Computed values

Crystal; Symmetry; Case; Functional; Remark; Result; experiment
TaNb3; Fm-3m; (110) surface, 11.6 Å film; WC; doubtful; density of states within about 0.2 eV of the Fermi level 1.325 states/eV per atom; -
trigonal CdHgSSe; No. 156; (11-20) facet, t_film = 8.6 Å; DFT (PBE); -; electron affinity 4.56 eV; -
monoclinic GaAlO3; No. 12; -; SevenNet-l3i5 (machine-learned potential); -; volume 10.4 Å³ per atom; -
monoclinic InGaSe2; No. 6; 2D sheet, 1 monolayer; rVV10; -; electron affinity 4.40 eV; -
rhombohedral BN; -; 2D sheet, 3-layer slab; DFT-LDA; doubtful; ionization energy 6.14 eV; -
orthorhombic SnSi2CGe2; No. 44; -; DFT (PBE); -; volume 19.7 Å³ per atom; -
wurtzite AlP; No. 186; (11-20) facet, t_film = 11.7 Å; HSE06 hybrid DFT; -; computed band gap 2.60 eV; bulk AlP (F-43m): band gap = 2.45 eV (300 K)
D023 ZrAl3; -; (100) facet, t_film = 10.0 Å; DFT (PBEsol); -; "mean distance to the nearest neighbour 2.817 Å; distance between the film's outermost nuclei 8.334 Å; shortest distance between two atoms 2.784 Å"; -
tetragonal Zr3CN2; No. 139; O_N, 1 of 10 replaced; SevenNet-l3i5 (machine-learned potential); -; substitution energy -1.56 eV; -
SnSi4C5; I-4; neutral Si vacancy, 30-atom cell; WC; -; "net spin moment of the cell 2 μB; largest spin moment on one atom 0.464 μB"; -
CoSi2; -; thin film exposing the (110) face, ca. 10 Å thick, outermost cobalt exchanged for tungsten; DFT (PBEsol); -; density of states within about 0.2 eV of the Fermi level 0.495 states/eV per atom; -
ilmenite-type ZnSnO3; -; -; rigid-ion Morse (force field); -; bulk modulus 149 GPa; -